{"compound": "amorphous InGaZnO4", "system": "O atom (bonded to 4 Zn; 2.98 Å from the defect) at an O vacancy holding one H (charge +1; as H on metal; the missing O was bonded to 3 In and 1 Zn; nearest metals In at 2.1 Å, In at 2.3 Å, In at 2.4 Å, Zn at 2.4 Å and Zn at 3.0 Å)", "method": "r²SCAN", "remark": "such values missed their lab check; a learned potential made the glass", "C_Q (e²qQ/h) of ¹⁷O [MHz]": 3.58, "quadrupole asymmetry parameter η": 0.17}